With PBEsol, we obtain for Ge substituting for Ta at a ⟨100⟩ edge dislocation in cubic Ta in No. 229 (b = ⟨100⟩, line direction ⟨011⟩, slip plane (011), defect spacing of 9.3 Å along the line) a shortest interatomic distance to Ge in the bulk crystal of 2.85 Å and a Löwdin charge of Ge in the bulk of -0.45 e.